Q: What does LAK on r2SCAN geometries give for an O atom (neighbours Zn at 1.91 Å (which has 3 O), Zn at 1.97 Å (4 O), Zn at 2.17 Å (4 O), In at 2.18 Å (5 O); 1.92 Å from the defect) at an O vacancy holding one H (charge 0; as H on metal; the missing O was bonded to 1 In and 2 Zn; nearest metals Zn at 1.8 Å, In at 2.2 Å, Zn at 2.5 Å, Zn at 2.8 Å and Zn at 3.0 Å) in In-Ga-Zn oxide (amorphous, 1:3:6 metal atomic ratio) (remark: a learned potential made the glass; it may ionize in a larger cell; this form is never the stable one in HSE06)?
A: The s-projected atomic spin population (PAW sphere) is 0.009 electrons and the on-site p spin magnetisation within the PAW radius is 0.080 electrons.

Q: What does harmonic transition-state theory on RPBE//rev-vdW-DF2 give for the reaction Mo(CH2CHCH2)Cp(CO)2* → Mo(CH2CHCH2)Cp(CO)* + CO* on Mo(110) precovered with 4.6 H per nm² (lateral cell area: 1.75 nm²) (remark: a bond is so stretched that an adsorbate may be little more than its pieces; an adsorbed state may be short-lived; may be too fast, as any rise to the separated fragments isn't counted)?
A: The decadic logarithm of the forward rate coefficient in s⁻¹ at 200 °C is 8.9, the decadic logarithm of the forward rate coefficient in s⁻¹ at 300 °C is 9.5 and the decadic logarithm of the forward rate coefficient in s⁻¹ at 400 °C is 9.9.

Task: estimate the PBEsol + harmonic transition-state theory on rescaled r2SCAN geometries and vibrations result for diffusion of interstitial F in cubic WN (tungsten nitride) (Pm-3m, no. 221) (at rest F takes a site of N and pushes that atom out, under 1 bar of F2, as if the solution stayed dilute and no compound formed) (remark: not checked against measurements; the lowest interstitial has a host atom off its site, which may take a high barrier to reach; in the undisturbed crystal it would dissolve less, bind to vacancies much more strongly and perhaps move faster; a lower path may have been missed; reaching this path from the most stable site may cost more; beyond the dilute limit, so only a formal value).
Answer: log₁₀[Φ/(atoms m⁻¹ s⁻¹)] at 100 °C -32.4, log₁₀[Φ/(atoms m⁻¹ s⁻¹)] at 400 °C -10.0 and log₁₀[Φ/(atoms m⁻¹ s⁻¹)] at 800 °C 0.4

Q: What does r2SCAN-D4/SMD//B3LYP-D4 give for the aqueous SiH2(GeH3)-GeH3 + HF reaction (Si–Ge cleavage, SiGe cluster model) (3 additional explicit water molecules, 1 M etchant, associative mechanism) (remark: this method missed its lab check; ωB97M-V's barriers for Ge and SiGe are far above those from measured etch rates)?
A: The ΔG‡(25 °C, largest rise from reactants or any earlier minimum) is 90.7 kJ/mol and the log₁₀(k_TST/s⁻¹) per bond (25 °C, [etchant] = 1 M) is -3.1.

Task: estimate the HSE06 hybrid DFT result for O vacancy in amorphous In–Ga–Zn–O with a cation ratio In:Ga:Zn of 2:1:2 (remark: a learned potential made the glass; not checked against measurements).
Answer: σ over sites of the lowest single-hop barrier for vacancy migration, charge +2 0.29 eV

Q: What does HSE06 on r2SCAN geometries give for an O atom (bonded to 1 In, 1 Ga and 1 Zn; to 1 In and 2 Ga without the defect; 3.13 Å from the defect) at an O vacancy (charge +2; the missing O was bonded to 3 In and 1 Ga; nearest metals Ga at 2.1 Å, In at 2.3 Å, In at 2.4 Å, In at 2.8 Å and Zn at 2.9 Å) in amorphous In-Ga-Zn oxide (In:Ga:Zn = 3:2:1) (remark: such values missed their lab check; a learned potential made the glass; includes a lasting rearrangement of the glass)?
A: The nuclear quadrupole coupling constant C_Q of ¹⁷O is 5.05 MHz.

Q: What does HSE06 hybrid DFT give for a Pd-on-Al substitution (PdAl) in alpha-Al2O3?
A: The 300 K emission peak width (FWHM) for capture of a CBM electron by the 0 charge state is 0.88 eV.

Q: What does rev-vdW-DF2 give for the elementary step SiH2OCH3* + * → CH3O* + SiH2* on Si-terminated NbSi2(10-12) (remark: this method missed its lab check; the surface itself rearranges)?
A: The transition-state energy relative to the adsorbed reactant is 0.16 eV.